{"compound": "elemental silicon (Si)", "system": "substitutional bismuth (Bi(Si)), charge 0, spin 1/2, about Td symmetry, nucleus: Bi with 4 Si at 2.63 Å, part of the defect, 2.63 Å from the atom with the most spin", "method": "HSE06 hybrid DFT", "remark": "the cell is far too small for this state; the isotropic part lacks core polarization", "²⁰⁹Bi isotropic hyperfine parameter a [MHz]": 3286, "anisotropic ²⁰⁹Bi hyperfine constant b (A∥ = a + 2b) [MHz]": 0.00}